* Sn₅Cr₃Y₂ in Pmma: r2SCAN meta-GGA calculated density 6.84 g/cm^3, ΔE vs. competing phases 23 meV/atom, cohesion energy 3.86 eV atom⁻¹, electronic density of states at the Fermi level N(EF) 0.28 per eV per atom
* Cr3Si-type trimolybdenum silicide: r2SCAN meta-GGA shear modulus μ 140 GPa, Young's modulus 357 GPa [experiment: Young's modulus 295 GPa (A15)]
* CoMgTe₃ in P2₁: r2SCAN+rVV10 (remark: the magnetic order is undecided) highest magnetic moment on any atom 1.23 Bohr magnetons, μ_0M_s 0.09 T, abs(P(EF)) 89 %, energy of the lowest non-ferromagnetic order relative to the ferromagnetic state 0.0 meV per magnetic atom
* InGd₃O₆ in R3̄, (213̄1) slab: r2SCAN meta-GGA γ_surf 1.25 J/m2
* MnCuZnP2 in Pnma: r2SCAN+rVV10 E_form -0.26 eV atom⁻¹
* Ti₄Mn₃Li₈O₁₅ in Cm: r2SCAN+U magnetic moment per atom 0.00 μB/atom
* trimanganese silicide in Pm3̄n: DFT (PBEsol) (remark: the magnetic order is undecided) highest magnetic moment on any atom 0.84 Bohr magnetons, μ_0M_s 0.00 T, abs(P(EF)) 0.00 %, energy of the lowest non-ferromagnetic order relative to the ferromagnetic state -3 meV per magnetic atom [experiment: Mn3Si (D0_3, Fm-3m): ordered moment 0.19 μB (for Mn, 4.2 K, B/D sites)]
* PaCsTe₃ in Pm3̄m: HSEsol theoretical minimum direct band gap 0.94 eV, theoretical electronic band gap Eg with SOC included 0.44 eV, calculated density 6.18 g/cm^3, ΔE vs. competing phases 56 meV/atom
* NiPd2 in Immm, (031) surface: r2SCAN meta-GGA γ_surf 1.44 J/m2
* WMgLu₂O₄N₂ in P2₁: r2SCANh theoretical band-gap energy 4.10 eV
* Au₄TiLa₂O₂ in I4/mmm: r2SCAN meta-GGA E_form -1.64 eV atom⁻¹
* Ga₅Cu₃P₂Se₆ in I4̄3m: HSE06 hybrid DFT theoretical minimum direct band gap 1.48 eV
* TcBaO₃ in Pm3̄m: r2SCAN meta-GGA average volume per atom 13.1 Å³/atom
* Li2Ca9Ni2Pd5N4 in Pmm2: r2SCAN meta-GGA theoretical band-gap energy 0.00 eV
* calcium pyroantimonate in P3₁21: HSE06 hybrid DFT theoretical minimum direct band gap 3.56 eV
* Be₂SiON₂ in C2: r2SCAN meta-GGA magnetic moment per atom 0.00 μB/atom
* Ni₆Y₃N in Cm: r2SCAN meta-GGA (remark: the magnetic order is undecided) magnetic moment per atom 0.19 μB/atom
* CaCdSe2 in P3m1: r2SCAN meta-GGA calculated density 4.65 g/cm^3, ΔE vs. competing phases 61 meV/atom, cohesion energy 3.54 eV atom⁻¹, electronic density of states at the Fermi level N(EF) 0.12 per eV per atom
* CoMnGe in P6₃mc: r2SCAN meta-GGA E_form -0.18 eV atom⁻¹
* Co₁₅CrSc₈ in R3̄m, spin-paired calculation: r2SCAN meta-GGA calculated density 6.84 g/cm^3, cohesion energy 4.55 eV atom⁻¹, electronic density of states at the Fermi level N(EF) 1.139 per eV per atom
* Ta3N4 in Pnma: r2SCAN meta-GGA E_form -1.32 eV atom⁻¹
* IrAl₂O₆ in P3̄1m: r2SCAN meta-GGA average volume per atom 9.2 Å³/atom
* VScFe₂O₆ in R3: r2SCAN+U calculated density 4.79 g/cm^3, ΔE vs. competing phases 30 meV/atom
* Ru₃S₅F₂ in Cmcm: r2SCAN+rVV10 average volume per atom 15.6 Å³/atom
* Co6Pd3Se8 in R-3m: r2SCAN meta-GGA bulk modulus K 59 GPa
* HfSb in P2₁3: DFT (PBEsol) average volume per atom 21.5 Å³/atom
* Al₂GaIr₄ in I4/mmm, (110) slab: r2SCAN meta-GGA vacuum work function 5.08 eV
* MoO₂F in P4/mmm: HSE06 hybrid DFT theoretical band-gap energy 0.00 eV
* niobium monoarsenide in I4₁md, (105) slab: r2SCAN meta-GGA γ_surf 1.99 J/m2
* Al₂Au₅SrAs in P4/mmm: r2SCAN meta-GGA magnetic moment per atom 0.00 μB/atom
* NbLaF₇ in P2₁/c: r2SCAN+rVV10 E_form -3.80 eV atom⁻¹
* Zn₃Mn₄Hf₂C₃ in C2/m: r2SCAN meta-GGA highest magnetic moment on any atom 2.62 Bohr magnetons, μ_0M_s 0.00 T, abs(P(EF)) 0.00 %, energy of the lowest non-ferromagnetic order relative to the ferromagnetic state -46.4 meV per magnetic atom